- H-terminated Ge(110) (one H per top-layer Ge atom), surface Ge atom (bonded to 4 Ge; 2.0 Å below the surface's top heavy atom; one of 12 alike): HSE06 ΔSCF on r²SCAN+rVV10 geometries (remark: a 3p hole stands in for the 3d one) Ge 3d5/2 core ionization energy (vacuum-level reference, calibrated using one measured peak) 33.76 eV, Ge 3d5/2 core-level shift with respect to the substrate line 0.04 eV
- Si0.5Ge0.5(100)-(2×1):H with one H per dimer atom, surface Ge atom (bonded to H, Si and Ge, and to Al of the adsorbate; 0.2 Å above the adsorbate-free surface's top heavy atom) beside reacted AlMe3 (split into C2H6Al (on Ge) and CH3 (on Si)), adsorption density 0.82 nm⁻²: PBEsol ΔSCF on r²SCAN+rVV10 geometries (remark: its lab check passed, but had no case like this; one random arrangement of the alloy; a 3p hole stands in for the 3d one; other products may be lower) binding energy E_b of the germanium 3d5/2 level with respect to the vacuum level of the surface without adsorbates (calibrated to one measured line) 33.52 eV, Ge 3d5/2 core-level shift with respect to the substrate line -0.17 eV